Calculated properties

compound	symmetry	method	theoretical bandgap energy [eV]	observed
B$_{2}$NAs	Pmn2$_{1}$, #31	HSEsol	0.41	-
LiCdP	P6$_{3}$mc, #186	optPBE-vdW	0.36	LiCdP (half-Heusler, F-43m): band gap 1.3 eV
SSeTeZn₃	Cc	DSH	2.62	-
MgZr$_{3}$	Cmcm, #63	GAM	0.00	-